Relaxed structures from a DFT study of SiH2(NHtBu)2 adsorbed on bare Ti(0001)

They can include metastable forms and reference structures, such as a clean host or a free molecule. Learned potentials proposed many of the starting structures, and made any amorphous part.

A slab (C8H22N2SiTi84, net moment 2.8 μB), relaxed in r2SCAN+rVV10 with the first 42 atoms held:
117
Lattice="13.4159 0 0 -6.7079 11.6185 0 0 0 31" pbc="T T F"
Ti 4.472 0 5
Ti 7.347 0.553 5
Ti 10.222 1.107 5
Ti -0.319 1.66 5
Ti 2.555 2.213 5
Ti 5.43 2.766 5
Ti 8.305 3.32 5
Ti -2.236 3.873 5
Ti 0.639 4.426 5
Ti 3.514 4.979 5
Ti 6.388 5.533 5
Ti 9.263 6.086 5
Ti -1.278 6.639 5
Ti 1.597 7.192 5
Ti 4.472 7.746 5
Ti 7.347 8.299 5
Ti -3.194 8.852 5
Ti -0.319 9.405 5
Ti 2.555 9.959 5
Ti 5.43 10.512 5
Ti -5.111 11.065 5
Ti 8.944 0 7.313
Ti 11.819 0.553 7.313
Ti 1.278 1.107 7.313
Ti 4.152 1.66 7.313
Ti 7.027 2.213 7.313
Ti 9.902 2.766 7.313
Ti -0.639 3.32 7.313
Ti 2.236 3.873 7.313
Ti 5.111 4.426 7.313
Ti 7.986 4.979 7.313
Ti -2.555 5.533 7.313
Ti 0.319 6.086 7.313
Ti 3.194 6.639 7.313
Ti 6.069 7.192 7.313
Ti -4.472 7.746 7.313
Ti -1.597 8.299 7.313
Ti 1.278 8.852 7.313
Ti 4.152 9.405 7.313
Ti 7.027 9.959 7.313
Ti -3.514 10.512 7.313
Ti -0.639 11.065 7.313
Ti 3.499 4.905 9.681
Ti 9.287 6.066 9.749
Ti -1.288 6.597 9.748
Ti 4.56 7.731 9.685
Ti 5.443 10.586 9.709
Ti 7.333 0.597 9.758
Ti 10.229 1.102 9.754
Ti -0.301 1.68 9.767
Ti 2.556 2.191 9.765
Ti 5.462 2.758 9.76
Ti 8.271 3.333 9.785
Ti 11.18 3.869 9.768
Ti 0.67 4.458 9.767
Ti 6.37 5.62 9.81
Ti 1.551 7.255 9.778
Ti 7.277 8.274 9.803
Ti -3.203 8.862 9.764
Ti -0.241 9.395 9.806
Ti 2.499 9.914 9.755
Ti -5.091 11.047 9.776
Ti -2.221 11.575 9.777
Ti 3.245 6.612 11.812
Ti 4.16 9.406 11.849
Ti 4.168 1.644 11.942
Ti 5.108 4.428 11.913
Ti 8.9 7.734 11.922
Ti -1.574 8.294 11.908
Ti 6.997 9.953 11.944
Ti 2.24 11.594 11.906
Ti 11.818 0.59 11.96
Ti 1.274 1.098 11.967
Ti 7.026 2.212 12.009
Ti 9.888 2.774 11.956
Ti -0.625 3.351 11.951
Ti 2.24 3.862 11.954
Ti 7.953 5.019 11.96
Ti -2.566 5.54 11.978
Ti 0.32 6.121 11.973
Ti -3.511 10.507 11.991
Ti -0.598 11.042 11.968
Ti 1.354 8.839 12.336
Ti 5.995 7.217 12.354
H 3.181 6.43 13.727
H 4.16 9.535 13.773
Si 3.669 7.986 13.873
H -0.093 6.829 14.214
H 7.358 9.221 14.308
N 5.253 7.424 14.597
N 2.083 8.533 14.595
H 1.339 5.877 14.746
H 5.146 6.437 14.834
H 2.192 9.508 14.876
H 5.927 10.088 14.939
H 7.849 6.877 14.969
H -0.494 9.124 15.011
C 0.578 6.593 15.062
C 6.708 9.369 15.188
C 1.183 7.882 15.607
C 6.14 8.032 15.646
H -0.047 6.12 15.822
C 7.286 7.052 15.892
C 0.062 8.871 15.92
H 7.336 9.794 15.974
H 6.91 6.088 16.248
H 0.462 9.797 16.343
H 7.972 7.449 16.643
H -0.635 8.441 16.641
H 2.76 6.847 16.672
H 4.546 8.956 16.781
C 1.958 7.559 16.882
C 5.359 8.246 16.94
H 4.935 7.308 17.304
H 2.397 8.46 17.313
H 1.295 7.114 17.626
H 6.014 8.647 17.716

A slab (C8H22N2SiTi84, net moment 2.8 μB), relaxed in r2SCAN+rVV10 with the first 42 atoms held:
117
Lattice="13.4159 0 0 -6.7079 11.6185 0 0 0 31" pbc="T T F"
Ti 4.472 0 5
Ti 7.347 0.553 5
Ti 10.222 1.107 5
Ti -0.319 1.66 5
Ti 2.555 2.213 5
Ti 5.43 2.766 5
Ti 8.305 3.32 5
Ti -2.236 3.873 5
Ti 0.639 4.426 5
Ti 3.514 4.979 5
Ti 6.388 5.533 5
Ti 9.263 6.086 5
Ti -1.278 6.639 5
Ti 1.597 7.192 5
Ti 4.472 7.746 5
Ti 7.347 8.299 5
Ti -3.194 8.852 5
Ti -0.319 9.405 5
Ti 2.555 9.959 5
Ti 5.43 10.512 5
Ti -5.111 11.065 5
Ti 8.944 0 7.313
Ti 11.819 0.553 7.313
Ti 1.278 1.107 7.313
Ti 4.152 1.66 7.313
Ti 7.027 2.213 7.313
Ti 9.902 2.766 7.313
Ti -0.639 3.32 7.313
Ti 2.236 3.873 7.313
Ti 5.111 4.426 7.313
Ti 7.986 4.979 7.313
Ti -2.555 5.533 7.313
Ti 0.319 6.086 7.313
Ti 3.194 6.639 7.313
Ti 6.069 7.192 7.313
Ti -4.472 7.746 7.313
Ti -1.597 8.299 7.313
Ti 1.278 8.852 7.313
Ti 4.152 9.405 7.313
Ti 7.027 9.959 7.313
Ti -3.514 10.512 7.313
Ti -0.639 11.065 7.313
Ti 7.437 0.527 9.682
Ti 8.317 3.402 9.696
Ti -0.358 9.35 9.69
Ti -5.14 11.036 9.746
Ti 4.444 0.074 9.759
Ti 10.155 1.072 9.806
Ti -0.326 1.675 9.78
Ti 2.634 2.191 9.81
Ti 5.369 2.723 9.756
Ti -2.198 3.864 9.773
Ti 0.652 4.387 9.778
Ti 3.504 5.028 9.753
Ti 6.406 5.528 9.753
Ti 9.275 6.099 9.776
Ti -1.271 6.63 9.771
Ti 1.626 7.183 9.762
Ti 4.437 7.758 9.785
Ti 7.353 8.305 9.775
Ti -3.167 8.857 9.76
Ti 2.541 10.044 9.805
Ti 5.454 10.492 9.755
Ti 7.064 2.203 11.829
Ti -0.608 11.07 11.831
Ti 11.777 0.544 11.935
Ti 1.312 1.101 11.932
Ti 9.883 2.771 11.917
Ti 5.116 4.402 11.899
Ti 0.334 6.072 11.95
Ti 1.266 8.865 11.898
Ti -3.5 10.541 11.912
Ti -0.631 3.318 12.005
Ti 2.284 3.849 11.952
Ti 7.982 5.002 11.975
Ti -2.556 5.531 11.969
Ti 3.191 6.639 12.01
Ti 6.058 7.198 11.951
Ti -4.463 7.773 11.966
Ti -1.595 8.295 11.972
Ti 4.118 9.444 11.958
Ti 7.017 9.966 11.993
Ti 8.872 0.029 12.385
Ti 4.236 1.64 12.362
H 7.2 2.337 13.721
H -0.782 10.963 13.724
Si 6.562 0.84 13.875
N 8.085 0.157 14.61
N 5.036 1.526 14.596
H 10.79 0.655 14.701
H 2.328 1.04 14.696
H 5.193 2.531 14.699
H 1.22 10.772 14.726
H 9.25 2.61 15.019
H -2.838 10.702 15.026
H 2.718 2.63 15.376
H 3.7 10.688 15.398
C 10.354 0.148 15.571
C 2.768 1.553 15.56
C 8.911 0.604 15.781
C 4.21 1.095 15.772
C 8.871 2.12 15.92
C -2.461 11.199 15.924
H 7.857 2.484 16.099
H -1.448 10.834 16.108
H 10.965 0.39 16.444
H 2.158 1.324 16.437
H 9.498 2.423 16.76
H -3.089 10.903 16.766
H 4.696 2.862 16.933
C 4.762 1.774 17.026
H 1.723 10.467 16.963
C 1.653 11.555 17.042
H 7.315 0.199 17.201
H 5.807 1.51 17.19
H 8.929 0.247 17.921
H 4.192 1.477 17.909

A slab (C8H22N2SiTi84, net moment 2.8 μB), relaxed in r2SCAN+rVV10 with the first 42 atoms held:
117
Lattice="13.4159 0 0 -6.7079 11.6185 0 0 0 31" pbc="T T F"
Ti 4.472 0 5
Ti 7.347 0.553 5
Ti 10.222 1.107 5
Ti -0.319 1.66 5
Ti 2.555 2.213 5
Ti 5.43 2.766 5
Ti 8.305 3.32 5
Ti -2.236 3.873 5
Ti 0.639 4.426 5
Ti 3.514 4.979 5
Ti 6.388 5.533 5
Ti 9.263 6.086 5
Ti -1.278 6.639 5
Ti 1.597 7.192 5
Ti 4.472 7.746 5
Ti 7.347 8.299 5
Ti -3.194 8.852 5
Ti -0.319 9.405 5
Ti 2.555 9.959 5
Ti 5.43 10.512 5
Ti -5.111 11.065 5
Ti 8.944 0 7.313
Ti 11.819 0.553 7.313
Ti 1.278 1.107 7.313
Ti 4.152 1.66 7.313
Ti 7.027 2.213 7.313
Ti 9.902 2.766 7.313
Ti -0.639 3.32 7.313
Ti 2.236 3.873 7.313
Ti 5.111 4.426 7.313
Ti 7.986 4.979 7.313
Ti -2.555 5.533 7.313
Ti 0.319 6.086 7.313
Ti 3.194 6.639 7.313
Ti 6.069 7.192 7.313
Ti -4.472 7.746 7.313
Ti -1.597 8.299 7.313
Ti 1.278 8.852 7.313
Ti 4.152 9.405 7.313
Ti 7.027 9.959 7.313
Ti -3.514 10.512 7.313
Ti -0.639 11.065 7.313
Ti 4.492 0.077 9.709
Ti 9.247 6.017 9.684
Ti 1.62 7.171 9.748
Ti 4.462 7.706 9.748
Ti -3.109 8.831 9.685
Ti -5.173 11.03 9.75
Ti 7.365 0.531 9.777
Ti 10.235 1.066 9.777
Ti -0.334 1.707 9.758
Ti 2.561 2.208 9.753
Ti 5.448 2.791 9.765
Ti 8.307 3.298 9.764
Ti -2.206 3.867 9.761
Ti 0.603 4.442 9.786
Ti 3.516 4.976 9.769
Ti 6.419 5.564 9.767
Ti -1.292 6.729 9.812
Ti 7.308 8.366 9.78
Ti -0.393 9.388 9.804
Ti 2.55 9.97 9.762
Ti 5.507 10.5 9.806
Ti -4.422 7.718 11.824
Ti -3.511 10.516 11.834
Ti 1.279 1.086 11.908
Ti 9.918 2.752 11.944
Ti -2.558 5.538 11.913
Ti 1.235 8.842 11.916
Ti 4.176 9.402 11.912
Ti 11.859 0.531 11.965
Ti 4.15 1.7 11.958
Ti 7.023 2.205 11.963
Ti -0.641 3.321 12.009
Ti 2.222 3.881 11.954
Ti 5.125 4.46 11.954
Ti 7.99 4.968 11.953
Ti 0.288 6.127 11.965
Ti 3.185 6.647 11.978
Ti 6.071 7.23 11.968
Ti -0.67 11.062 11.957
Ti 2.239 11.614 11.989
Ti 7.102 9.949 12.336
Ti -1.67 8.33 12.351
H 8.951 7.559 13.743
H -3.512 10.672 13.753
Si -3.99 9.117 13.87
H 5.67 7.946 14.229
H -0.261 10.331 14.261
N -2.402 8.576 14.597
N -5.577 9.66 14.593
H 7.105 7.001 14.76
H -1.699 11.245 14.822
H -2.5 7.595 14.859
H -5.473 10.637 14.867
H 0.18 8.017 15.021
H 5.264 10.244 15.024
C 6.343 7.716 15.075
C -0.93 10.531 15.118
C 6.948 9.009 15.613
C -1.52 9.221 15.629
H 5.723 7.246 15.841
C -0.386 8.242 15.93
C 5.826 9.995 15.93
H -0.312 10.989 15.893
H -0.776 7.301 16.33
H 6.227 10.924 16.347
H 8.536 7.982 16.668
H 0.299 8.667 16.666
H 5.135 9.566 16.658
H -3.119 10.21 16.701
C 7.734 8.692 16.883
C -2.312 9.504 16.903
H -2.745 8.588 17.308
H -5.242 9.595 17.308
H 7.078 8.246 17.633
H -1.662 9.939 17.665

A slab (C8H22N2SiTi84, net moment 3.5 μB), relaxed in r2SCAN+rVV10 with the first 42 atoms held:
117
Lattice="13.4159 0 0 -6.7079 11.6185 0 0 0 31" pbc="T T F"
Ti 4.472 0 5
Ti 7.347 0.553 5
Ti 10.222 1.107 5
Ti -0.319 1.66 5
Ti 2.555 2.213 5
Ti 5.43 2.766 5
Ti 8.305 3.32 5
Ti -2.236 3.873 5
Ti 0.639 4.426 5
Ti 3.514 4.979 5
Ti 6.388 5.533 5
Ti 9.263 6.086 5
Ti -1.278 6.639 5
Ti 1.597 7.192 5
Ti 4.472 7.746 5
Ti 7.347 8.299 5
Ti -3.194 8.852 5
Ti -0.319 9.405 5
Ti 2.555 9.959 5
Ti 5.43 10.512 5
Ti -5.111 11.065 5
Ti 8.944 0 7.313
Ti 11.819 0.553 7.313
Ti 1.278 1.107 7.313
Ti 4.152 1.66 7.313
Ti 7.027 2.213 7.313
Ti 9.902 2.766 7.313
Ti -0.639 3.32 7.313
Ti 2.236 3.873 7.313
Ti 5.111 4.426 7.313
Ti 7.986 4.979 7.313
Ti -2.555 5.533 7.313
Ti 0.319 6.086 7.313
Ti 3.194 6.639 7.313
Ti 6.069 7.192 7.313
Ti -4.472 7.746 7.313
Ti -1.597 8.299 7.313
Ti 1.278 8.852 7.313
Ti 4.152 9.405 7.313
Ti 7.027 9.959 7.313
Ti -3.514 10.512 7.313
Ti -0.639 11.065 7.313
Ti 7.38 0.532 9.744
Ti 10.207 1.098 9.744
Ti 2.614 2.122 9.74
Ti 3.543 5.017 9.677
Ti -5.187 11.076 9.736
Ti 4.514 0.061 9.762
Ti -0.282 1.724 9.775
Ti 5.35 2.766 9.802
Ti 8.318 3.351 9.755
Ti -2.164 3.848 9.791
Ti 0.61 4.392 9.762
Ti 6.384 5.486 9.785
Ti 9.237 6.069 9.773
Ti -1.281 6.669 9.753
Ti 1.613 7.175 9.751
Ti 4.458 7.755 9.771
Ti 7.37 8.305 9.773
Ti -3.178 8.815 9.755
Ti -0.344 9.398 9.775
Ti 2.563 9.958 9.774
Ti 5.426 10.479 9.762
Ti -3.528 10.534 11.837
Ti 11.847 0.564 11.89
Ti 7.008 2.225 11.883
Ti 9.91 2.771 11.937
Ti 2.306 3.837 11.873
Ti -2.554 5.529 11.922
Ti 0.314 6.075 11.922
Ti 6.074 7.193 11.938
Ti 1.285 8.839 11.944
Ti -0.623 11.079 11.945
Ti 8.959 0.001 11.978
Ti 1.28 1.154 12.014
Ti 5.035 4.435 12.022
Ti 7.968 4.976 11.996
Ti 3.184 6.597 11.975
Ti -4.467 7.741 11.978
Ti -1.599 8.3 11.999
Ti 4.15 9.404 11.989
Ti 7.021 9.961 11.983
Ti -0.593 3.33 12.131
Ti 4.175 1.658 12.283
H 3.416 4.958 13.023
H 1.341 1.108 14.051
Si 2.298 2.353 14.059
H -0.712 2.483 14.426
H -0.644 4.294 14.447
H 6.508 0.985 14.538
N 3.831 1.448 14.493
H 3.59 0.461 14.59
H 5.769 3.396 14.562
C -0.708 3.383 15.065
H 1.991 4.371 15.123
N 1.781 3.403 15.351
C 5.984 0.832 15.491
C 5.243 3.219 15.51
H -1.038 11.403 15.537
C 4.786 1.77 15.609
H -1.67 3.406 15.583
H 4.402 3.91 15.581
C 0.477 3.327 16.045
H 0.534 1.158 16.208
H 6.694 1.012 16.3
H 5.94 3.442 16.32
H 0.429 5.463 16.417
C 0.393 2.031 16.849
H 3.703 0.516 17.013
C 4.093 1.535 16.952
C 0.395 4.529 16.984
H 3.269 2.236 17.075
H -0.59 1.945 17.317
H 1.15 2.011 17.632
H -0.538 4.513 17.551
H 1.232 4.518 17.685
H 4.802 1.675 17.771

A slab (C8H22N2SiTi84, net moment 3.8 μB), relaxed in r2SCAN+rVV10 with the first 42 atoms held:
117
Lattice="13.4159 0 0 -6.7079 11.6185 0 0 0 31" pbc="T T F"
Ti 4.472 0 5
Ti 7.347 0.553 5
Ti 10.222 1.107 5
Ti -0.319 1.66 5
Ti 2.555 2.213 5
Ti 5.43 2.766 5
Ti 8.305 3.32 5
Ti -2.236 3.873 5
Ti 0.639 4.426 5
Ti 3.514 4.979 5
Ti 6.388 5.533 5
Ti 9.263 6.086 5
Ti -1.278 6.639 5
Ti 1.597 7.192 5
Ti 4.472 7.746 5
Ti 7.347 8.299 5
Ti -3.194 8.852 5
Ti -0.319 9.405 5
Ti 2.555 9.959 5
Ti 5.43 10.512 5
Ti -5.111 11.065 5
Ti 8.944 0 7.313
Ti 11.819 0.553 7.313
Ti 1.278 1.107 7.313
Ti 4.152 1.66 7.313
Ti 7.027 2.213 7.313
Ti 9.902 2.766 7.313
Ti -0.639 3.32 7.313
Ti 2.236 3.873 7.313
Ti 5.111 4.426 7.313
Ti 7.986 4.979 7.313
Ti -2.555 5.533 7.313
Ti 0.319 6.086 7.313
Ti 3.194 6.639 7.313
Ti 6.069 7.192 7.313
Ti -4.472 7.746 7.313
Ti -1.597 8.299 7.313
Ti 1.278 8.852 7.313
Ti 4.152 9.405 7.313
Ti 7.027 9.959 7.313
Ti -3.514 10.512 7.313
Ti -0.639 11.065 7.313
Ti -0.273 1.662 9.738
Ti 5.42 2.783 9.671
Ti 8.373 3.355 9.736
Ti 9.253 6.139 9.738
Ti -1.243 6.636 9.75
Ti -0.363 9.399 9.738
Ti 5.458 10.489 9.735
Ti 4.511 0.018 9.771
Ti 7.373 0.473 9.752
Ti 10.105 1.151 9.843
Ti 2.571 2.191 9.781
Ti 11.14 3.785 9.783
Ti 0.614 4.436 9.764
Ti 3.537 4.976 9.786
Ti 6.365 5.51 9.757
Ti 1.63 7.163 9.754
Ti 4.438 7.755 9.772
Ti 7.351 8.29 9.781
Ti -3.204 8.846 9.775
Ti 2.59 10.059 9.782
Ti -5.103 11.068 9.773
Ti 11.774 0.57 11.862
Ti 7.068 2.203 11.863
Ti -0.66 3.303 11.929
Ti 2.218 3.866 11.945
Ti 7.999 4.979 11.919
Ti -2.554 5.52 11.876
Ti 6.053 7.176 11.943
Ti 1.298 8.858 11.852
Ti 4.154 9.426 11.941
Ti -3.489 10.539 11.947
Ti 1.284 1.101 11.985
Ti 4.234 1.696 11.98
Ti 5.151 4.345 11.996
Ti 0.333 6.096 11.969
Ti 3.214 6.617 11.989
Ti -4.475 7.763 12.002
Ti -1.605 8.285 11.957
Ti 7.034 9.964 11.974
Ti -0.594 11.062 11.995
Ti 8.876 0.008 12.318
Ti 9.859 2.796 12.297
H 5.553 2.715 12.997
Si 8.255 1.801 14.203
H -0.075 10.083 14.254
N 9.689 2.905 14.522
H 9.259 3.835 14.483
H -1.23 4.043 14.532
H 2.181 9.035 14.518
N 8.855 0.113 14.551
H 9.856 0.109 14.737
H 11.943 1.477 14.759
H 7.235 2.097 15.248
C 0.026 10.619 15.213
H -0.515 11.565 15.154
H -2.432 5.096 15.287
C -1.847 4.182 15.428
C 2.231 9.482 15.519
C 1.496 10.817 15.557
C 11.526 1.722 15.744
C 10.664 2.976 15.666
H 3.289 9.608 15.771
H -0.454 9.995 15.97
H 10.975 0.863 16.128
H 1.792 8.779 16.229
H -1.177 4.331 16.278
H -1.053 1.895 16.423
H 9.321 4.116 16.93
H 7.762 0.723 17.044
C 9.893 3.186 16.969
C 1.598 11.399 16.969
H 9.198 2.367 17.149
H 2.638 11.568 17.254
H 1.166 10.701 17.688
H 10.581 3.245 17.815

A slab (C8H22N2SiTi84, net moment 12.3 μB), relaxed in rev-vdW-DF2 with the first 42 atoms held:
117
Lattice="13.3675 0 0 -6.6838 11.5766 0 0 0 30.8884" pbc="T T F"
Ti 4.456 0 4.982
Ti 7.321 0.551 4.982
Ti 10.185 1.103 4.982
Ti -0.318 1.654 4.982
Ti 2.546 2.205 4.982
Ti 5.41 2.756 4.982
Ti 8.275 3.308 4.982
Ti -2.228 3.859 4.982
Ti 0.637 4.41 4.982
Ti 3.501 4.961 4.982
Ti 6.365 5.513 4.982
Ti 9.23 6.064 4.982
Ti -1.273 6.615 4.982
Ti 1.591 7.166 4.982
Ti 4.456 7.718 4.982
Ti 7.321 8.269 4.982
Ti -3.183 8.82 4.982
Ti -0.318 9.371 4.982
Ti 2.546 9.923 4.982
Ti 5.411 10.474 4.982
Ti -5.093 11.025 4.982
Ti 8.912 0 7.287
Ti 11.777 0.551 7.287
Ti 1.273 1.103 7.287
Ti 4.137 1.654 7.287
Ti 7.002 2.205 7.287
Ti 9.866 2.756 7.287
Ti -0.637 3.308 7.287
Ti 2.228 3.859 7.287
Ti 5.093 4.41 7.287
Ti 7.957 4.961 7.287
Ti -2.546 5.513 7.287
Ti 0.318 6.064 7.287
Ti 3.183 6.615 7.287
Ti 6.047 7.166 7.287
Ti -4.456 7.718 7.287
Ti -1.591 8.269 7.287
Ti 1.273 8.82 7.287
Ti 4.137 9.371 7.287
Ti 7.002 9.923 7.287
Ti -3.501 10.474 7.287
Ti -0.637 11.025 7.287
Ti 4.542 0.103 9.633
Ti 9.186 5.962 9.597
Ti 4.421 7.69 9.645
Ti -3.102 8.726 9.61
Ti -5.21 11.044 9.629
Ti 7.338 0.449 9.682
Ti 10.152 1.062 9.68
Ti -0.32 1.751 9.653
Ti 2.571 2.141 9.695
Ti 5.377 2.796 9.662
Ti 8.266 3.291 9.672
Ti -2.187 3.837 9.675
Ti 0.577 4.436 9.693
Ti 3.521 4.988 9.671
Ti 6.421 5.527 9.699
Ti -1.256 6.71 9.719
Ti 1.623 7.118 9.654
Ti 7.325 8.381 9.717
Ti 2.583 9.95 9.66
Ti 5.491 10.439 9.729
Ti -0.437 9.375 9.75
Ti -3.544 10.472 11.634
Ti 1.253 8.811 11.749
Ti 11.828 0.55 11.793
Ti 1.212 1.053 11.822
Ti 6.974 2.143 11.783
Ti 9.885 2.751 11.819
Ti 2.221 3.865 11.783
Ti 5.088 4.437 11.838
Ti -2.555 5.556 11.777
Ti 6.042 7.232 11.81
Ti -4.406 7.635 11.754
Ti 4.19 9.361 11.805
Ti 4.164 1.682 11.888
Ti -0.631 3.317 11.907
Ti 7.977 4.913 11.878
Ti 0.308 6.138 11.853
Ti 3.188 6.628 11.868
Ti 2.214 11.555 11.871
Ti -0.664 11.027 11.957
Ti -1.666 8.247 12.289
Ti 7.056 9.965 12.303
H -3.397 10.713 13.53
H 8.868 7.61 13.679
Si -3.955 9.153 13.737
H -0.111 10.158 14.031
H 5.725 7.992 14.243
N -2.373 8.579 14.492
N -5.521 9.771 14.486
H -1.537 11.212 14.482
H -5.378 10.769 14.706
H -2.511 7.609 14.811
H 7.128 7.107 14.934
H 5.249 10.38 14.891
C -0.796 10.485 14.854
H 0.19 7.91 14.968
C 6.359 7.862 15.146
C -1.453 9.253 15.48
C 6.96 9.202 15.571
H -0.156 11 15.585
C 5.835 10.216 15.811
H 5.702 7.478 15.941
C -0.369 8.239 15.861
H 6.241 11.19 16.132
H -0.813 7.348 16.335
H -2.999 10.421 16.48
H 0.343 8.686 16.57
H 5.154 9.853 16.595
H 8.556 8.261 16.715
C -2.219 9.686 16.733
C 7.754 8.999 16.864
H -2.693 8.824 17.222
H -5.165 9.942 17.208
H -1.533 10.151 17.456
H 7.093 8.625 17.66

A slab (C8H22N2SiTi84), relaxed in vdW-DF2 with the first 42 atoms held:
117
Lattice="13.6305 0 0 -6.8152 11.8044 0 0 0 31.496" pbc="T T F"
Ti 4.544 0 5.08
Ti 7.465 0.562 5.08
Ti 10.386 1.125 5.08
Ti -0.324 1.687 5.08
Ti 2.596 2.248 5.08
Ti 5.517 2.81 5.08
Ti 8.438 3.373 5.08
Ti -2.272 3.935 5.08
Ti 0.649 4.497 5.08
Ti 3.57 5.059 5.08
Ti 6.49 5.622 5.08
Ti 9.411 6.183 5.08
Ti -1.298 6.745 5.08
Ti 1.623 7.307 5.08
Ti 4.544 7.87 5.08
Ti 7.465 8.432 5.08
Ti -3.245 8.994 5.08
Ti -0.324 9.556 5.08
Ti 2.596 10.118 5.08
Ti 5.517 10.68 5.08
Ti -5.193 11.242 5.08
Ti 9.087 0 7.43
Ti 12.008 0.562 7.43
Ti 1.298 1.125 7.43
Ti 4.218 1.687 7.43
Ti 7.139 2.248 7.43
Ti 10.06 2.81 7.43
Ti -0.649 3.373 7.43
Ti 2.272 3.935 7.43
Ti 5.193 4.497 7.43
Ti 8.114 5.059 7.43
Ti -2.596 5.622 7.43
Ti 0.324 6.183 7.43
Ti 3.245 6.745 7.43
Ti 6.166 7.307 7.43
Ti -4.544 7.87 7.43
Ti -1.623 8.432 7.43
Ti 1.298 8.994 7.43
Ti 4.218 9.556 7.43
Ti 7.139 10.118 7.43
Ti -3.57 10.68 7.43
Ti -0.649 11.242 7.43
Ti 4.539 0.089 9.814
Ti -0.342 1.757 9.837
Ti 9.367 6.101 9.8
Ti 1.663 7.277 9.838
Ti 4.498 7.834 9.82
Ti -3.143 8.964 9.826
Ti 7.507 0.545 9.857
Ti 10.383 1.066 9.873
Ti 2.626 2.237 9.872
Ti 5.516 2.803 9.864
Ti 8.431 3.363 9.855
Ti -2.232 3.928 9.866
Ti 0.605 4.507 9.881
Ti 3.579 5.076 9.867
Ti 6.539 5.614 9.878
Ti -1.316 6.837 9.907
Ti 7.434 8.517 9.908
Ti -0.397 9.5 9.905
Ti 2.579 10.153 9.87
Ti 5.617 10.671 9.914
Ti -5.254 11.188 9.88
Ti 1.257 1.088 12.016
Ti 10.074 2.803 12.04
Ti 2.256 3.947 12.047
Ti -2.607 5.672 12.019
Ti 6.126 7.348 12.018
Ti -4.47 7.842 11.99
Ti 1.257 8.962 12.022
Ti 4.268 9.544 12.004
Ti -3.546 10.664 12.011
Ti -0.687 11.223 12.005
Ti 9.075 0.006 12.114
Ti 12.065 0.554 12.05
Ti 4.226 1.717 12.111
Ti 7.143 2.227 12.056
Ti -0.642 3.372 12.122
Ti 5.188 4.507 12.059
Ti 8.138 5.017 12.1
Ti 0.304 6.261 12.052
Ti 3.249 6.75 12.098
Ti 7.132 10.139 12.544
Ti -1.676 8.438 12.579
H 8.995 7.733 13.95
H -3.535 10.774 13.983
Si -4.074 9.252 14.118
H 6.03 7.821 14.698
N -5.685 9.874 14.823
H -0.596 10.704 14.779
N -2.485 8.621 14.861
H -5.539 10.863 15.048
H -2.631 7.629 15.071
H 0.227 8.281 15.092
H 5.236 10.242 15.063
H 7.45 7.201 15.564
C 6.597 7.879 15.633
C -1.162 10.617 15.712
H -2.023 11.283 15.653
C 7.032 9.326 15.931
C -0.326 8.251 16.035
C -1.579 9.158 15.98
C 5.791 10.246 16.005
H -0.601 7.211 16.231
H 6.08 11.28 16.221
H 5.94 7.524 16.432
H -0.514 10.963 16.521
H 0.344 8.582 16.833
H 5.118 9.908 16.797
H 8.587 8.644 17.308
C -2.308 9.085 17.34
C 7.764 9.359 17.292
H -3.136 9.792 17.375
H -2.696 8.08 17.527
H -5.47 10.356 17.502
H 7.073 9.094 18.096
H -1.618 9.336 18.15
